First-principles data

Crystal; Space group; Case; Functional; Remark; Result
InGaAsP; Pmm2; -; HSE06@PBE; -; calculated bandgap energy 1.04 eV
BaSrTiSnO6; P4/mmm; (2,2) superlattice; PBEsol+U; -; m_e* 0.69 m₀
zirconium tungsten tin sulfide (ZrWSn2S8); C2/m; -; DFT (r2SCAN); -; formation enthalpy -0.77 eV per atom
InGaPSb; Pmm2; -; SCAN; doubtful: it includes the strain energy of another functional's geometry; formation enthalpy -0.20 eV per atom
intermetallic NiCuAl; P3m1; -; RPBE; doubtful: it includes the strain energy of another functional's geometry; formation enthalpy -0.13 eV per atom
lithium magnesium bismuth arsenide (Li2Mg2BiAs); P21/m; (4,4) superlattice; DFT-PBE; doubtful: it includes the strain energy of another functional's geometry; formation enthalpy -0.51 eV per atom
HfSSe; -; 2D form, 2L, parallel, top-layer S over bottom-layer Se; rSCAN; doubtful; ionisation energy 6.11 eV
K2TlInO2Se2; Pmm2; (1,1) superlattice; DFT-PBEsol; -; mean Tl–neighbor distance (2 nearest neighbors) 2.210 angstrom
TaS2 (tantalum disulfide); -; 2D form; DFT (LDA); -; density of states N(E) averaged over approximately E_F ± 0.2 eV 0.751 states/eV per atom
CoI2 (cobalt(II) iodide); -; 2D form, parallel bilayer, I-on-I stacking; DFT (LDA); -; work function 4.76 eV
mercury magnesium selenide (HgMgSe2); P63mc; -; DFT (r2SCAN); -; m_e* 0.08 m₀
NbS2 (niobium disulfide); -; 2D form, double layer, interlayer rotation 180°, S–S eclipsed across the interface; DFT (LDA); -; density of states N(E) averaged over approximately E_F ± 0.2 eV 0.844 states/eV per atom